Computed values

With HISS, we obtain for ordered In0.5Ga0.5S (space group #11) a theoretical band gap of 1.64 eV. With LDA, we obtain for GeSi4Sn (space group #156) (+0.8% uniaxial strain parallel to [0001]) a theoretical band gap of 0.00 eV.